## amorphous phase of In-Ga-Zn-O with 1:3:6 cation stoichiometry, O atom (bonded to 1 In and 2 Zn at 1.89 to 2.02 Å), defect-free, quenched sample 7
LAK on r2SCAN geometries results
remark: such values missed their lab check; a learned potential made the glass
NQCC C_Q for ¹⁷O: 4.04 MHz

## amorphous oxide of In and Zn in the atomic ratio 1:3, O atom (bonded to 1 In and 3 Zn; 2.88 Å from the defect) at an O vacancy (charge 0; the missing O was bonded to 2 In and 2 Zn; nearest metals Zn at 1.8 Å, In at 2.2 Å, In at 2.2 Å, Zn at 2.4 Å and Zn at 3.1 Å)
LAK on r2SCAN geometries results
remark: such values missed their lab check; a learned potential made the glass; it may ionize in a larger cell
NQCC C_Q for ¹⁷O: 1.49 MHz

## amorphous phase of In-Ga-Zn-O with 2:1:3 cation stoichiometry, O atom (bonded to 1 Ga and 2 Zn; 3.88 Å from the defect) at an O vacancy holding two H (charge +2; as one H on metal and a hydroxyl; the missing O was bonded to 3 In and 1 Zn; nearest metals In at 2.1 Å, In at 2.1 Å, Zn at 2.5 Å, In at 2.6 Å and Zn at 3.2 Å)
DFT (r2SCAN) results
remark: such values missed their lab check; a learned potential made the glass
NQCC C_Q for ¹⁷O: 4.22 MHz
electric field gradient asymmetry parameter: 0.69

## amorphous In-Ga-Zn oxide (In:Ga:Zn = 5:1:6), O atom (bonded to 2 In and 2 Zn at 2.00 to 2.40 Å), defect-free, quenched sample 6
LAK on r2SCAN geometries results
remark: such values missed their lab check; a learned potential made the glass
NQCC C_Q for ¹⁷O: -1.14 MHz

## amorphous phase of In-Ga-Zn-O with 3:2:1 cation stoichiometry, O atom (neighbours Ga at 1.87 Å (which has 4 O), Ga at 1.93 Å (4 O), In at 2.13 Å (6 O); 1.46 Å from the defect) at an O vacancy (charge +2; the missing O was bonded to 1 In and 2 Ga; nearest metals Ga at 1.7 Å, In at 2.4 Å, Ga at 2.9 Å, Ga at 3.0 Å and In at 3.4 Å)
DFT (r2SCAN) results
remark: such values missed their lab check; a learned potential made the glass; includes a lasting rearrangement of the glass
NQCC C_Q for ¹⁷O: 6.63 MHz
electric field gradient asymmetry parameter: 0.50

## amorphous oxide of In and Zn in the atomic ratio 1:5, O atom (bonded to 2 In and 2 Zn; 3.99 Å from the defect) at an O vacancy (charge 0; the missing O was bonded to 1 In and 3 Zn; nearest metals Zn at 1.7 Å, Zn at 1.9 Å, Zn at 2.0 Å, In at 2.6 Å and Zn at 3.1 Å)
LAK on r2SCAN geometries results
remark: such values missed their lab check; a learned potential made the glass; it may ionize in a larger cell
NQCC C_Q for ¹⁷O: -2.44 MHz

## amorphous Ga-Zn oxide (Ga:Zn = 1:1), O atom (bonded to 1 Ga and 3 Zn at 1.90 to 2.08 Å), defect-free, quenched sample 4
r2SCAN with semicore states results
remark: such values missed their lab check; a learned potential made the glass
NQCC C_Q for ¹⁷O: 1.70 MHz

## amorphous oxide of Ga and Zn in the atomic ratio 1:5, O atom (bonded to 4 Zn; 3.79 Å from the defect) at interstitial H (charge -1; as a hydroxyl; nearest metals Zn at 2.3 Å, Zn at 2.3 Å, Zn at 2.4 Å, Zn at 2.4 Å and Zn at 2.5 Å)
DFT (r2SCAN) results
remark: such values missed their lab check; a learned potential made the glass; it may ionize in a larger cell; metals trap two of the electrons, and in HSE06 such forms are almost never as stable as charge +1; includes a lasting rearrangement of the glass
NQCC C_Q for ¹⁷O: 1.48 MHz
electric field gradient asymmetry parameter: 0.79